Calculated properties

PET-OMAD-S (machine-learned potential) predicts that Y3PSbAs [P4/mmm] (1:1 superlattice) has a shear modulus (Hill average) of 43.91 GPa, a Young's modulus (Hill average) of 110.2 GPa, a Poisson's ratio (Hill average) of 0.255, a longitudinal speed of sound in a polycrystal of 4.921 km/s, a transverse speed of sound in a polycrystal of 2.823 km/s and an elastic Debye temperature of 320.0 K.
PET-OMat-S (machine-learned potential) predicts that Ge2AsP [Aem2] (2:2 superlattice) has a shear modulus (Hill average) of 31.64 GPa, a Young's modulus (Hill average) of 81.59 GPa, a Poisson's ratio (Hill average) of 0.289, a longitudinal speed of sound in a polycrystal of 4.487 km/s, a transverse speed of sound in a polycrystal of 2.443 km/s and an elastic Debye temperature of 300.6 K.
PET-MAD-S 1.6 (machine-learned potential) gives Pt2Sc3 [P-3m1] a shear modulus (Hill average) of 41.08 GPa, a Young's modulus (Hill average) of 109.4 GPa, an elastic constant C11 of 160.2 GPa, an elastic constant C12 of 80.70 GPa, an elastic constant C13 of 84.96 GPa and an elastic constant C33 of 152.9 GPa.
PET-OMat-S (machine-learned potential) predicts that AlAuPt [Cmmm] (1:1 superlattice) has a shear modulus (Hill average) of 28.85 GPa, a Young's modulus (Hill average) of 81.14 GPa, a Poisson's ratio (Hill average) of 0.406, a longitudinal speed of sound in a polycrystal of 3.539 km/s, a transverse speed of sound in a polycrystal of 1.406 km/s and an elastic Debye temperature of 188.6 K.
SOGGA gives AgCuBa2Sb2 [P-6m2] (1:1 superlattice) a shear modulus (Hill average) of 29.93 GPa, a Young's modulus (Hill average) of 74.59 GPa, a highest zone-centre vibration of the computed cell of 174.9 cm⁻¹, a Poisson's ratio (Hill average) of 0.246, a longitudinal speed of sound in a polycrystal of 3.667 km/s and a transverse speed of sound in a polycrystal of 2.128 km/s.
MACE-MPA-0 (machine-learned potential) gives ZrGeO4 [I41/amd] a shear modulus (Hill average) of 76.68 GPa, a Young's modulus (Hill average) of 202.6 GPa, an elastic constant C11 of 321.0 GPa, an elastic constant C12 of 69.31 GPa, an elastic constant C13 of 135.8 GPa and an elastic constant C33 of 407.3 GPa.
MACE-MPA-0 (machine-learned potential) gives CuIrZr4 [P4/mmm] a shear modulus (Hill average) of 51.06 GPa, a Young's modulus (Hill average) of 137.2 GPa, an elastic constant C11 of 206.6 GPa, an elastic constant C12 of 113.5 GPa, an elastic constant C13 of 123.8 GPa and an elastic constant C33 of 182.6 GPa.
SevenNet-l3i5 (machine-learned potential) gives Zn2C [Fm-3m] a shear modulus (Hill average) of 66.35 GPa, a Young's modulus (Hill average) of 171.5 GPa, an elastic constant C11 of 240.1 GPa, an elastic constant C12 of 86.70 GPa, an elastic constant C44 of 60.23 GPa and a Poisson's ratio (Hill average) of 0.293.